Simulation summary

We ran BLYP on Ta2CN (P-6m2, #187) and found that its volume is 11.6 Å³ per atom.

We ran r2SCAN+D3(BJ) on Ga3P2As (P-3m1, #164) (with the lattice vectors of In3P2As) and found that its density of states within about 0.2 eV of the Fermi level is 0.527 states/eV per atom.